{"formula": "polar orthorhombic (Pca21) Hf0.5Zr0.5O2 with Zn on 3.12% of the cation sites and compensating vacancies on 1.56% of the O sites", "case": "clamped to the polar phase's (111) plane at -2% biaxial strain, in its own lowest orientation, one quasi-random Zr16Hf15ZnO63 cell", "xc": "r2SCAN+rVV10", "ECN of Zn": 4.9, "average length of bonds to Zn [Å]": 2.064, "ECN of Hf": 6.7, "average length of bonds to Hf [Å]": 2.114, "ECN of Zr": 6.7, "average length of bonds to Zr [Å]": 2.131}
{"formula": "wurtzite ZnO with Na on 16.7% of the cation sites and Y on 16.7% of the cation sites", "case": "stress-free, one quasi-random Zn32Na8Y8O48 cell", "xc": "r2SCAN+rVV10", "ECN of Zn": 3.9, "average length of bonds to Zn [Å]": 1.976, "ECN of Na": 4.0, "average length of bonds to Na [Å]": 2.237, "ECN of Y": 4.5, "average length of bonds to Y [Å]": 2.188}
{"formula": "wurtzite Zn0.67Mg0.33O doped with Si (4.17% of cation sites), charge-compensated by cation vacancies (4.17% of cation sites)", "case": "stress-free, one quasi-random Zn28Mg16Si2O48 cell", "xc": "r2SCAN+rVV10", "ECN of Zn": 3.9, "average length of bonds to Zn [Å]": 1.967, "ECN of Mg": 4.0, "average length of bonds to Mg [Å]": 1.961, "ECN of Si": 3.9, "average length of bonds to Si [Å]": 1.651}
{"formula": "Ga-doped zinc-blende ZnO (4.17% of cation sites) with 2.08% compensating cation vacancies", "case": "stress-free, one quasi-random Zn45Ga2O48 cell", "xc": "r2SCAN+rVV10", "ECN of Zn": 4.0, "average length of bonds to Zn [Å]": 1.964, "ECN of Ga": 4.0, "average length of bonds to Ga [Å]": 1.856, "ECN of O": 3.9, "average length of bonds to O [Å]": 1.958}
{"formula": "Se-doped layered hexagonal Zn0.67Mg0.33O, held flat, with Se on 2.08% of anion sites", "case": "stress-free, one quasi-random Zn32Mg16O47Se cell", "xc": "r2SCAN+rVV10", "ECN of Zn": 4.4, "average length of bonds to Zn [Å]": 2.033, "ECN of Mg": 4.7, "average length of bonds to Mg [Å]": 2.031, "ECN of O": 4.5, "average length of bonds to O [Å]": 2.031}